Calculated properties

Calculations on Al on the Zn site (site 3 of 4) in CdTe₂Zn (space group Cm, monoclinic) (1 in 12) with GGA-PBEsol yield a calculated gap between filled and empty levels of 0.000 eV. Calculations on a neutral Sb vacancy (site 2 of 3) in Ga6AsSb5 (space group R3) (24-atom cell) with r²SCAN yield a calculated gap between filled and empty levels of 0.000 eV.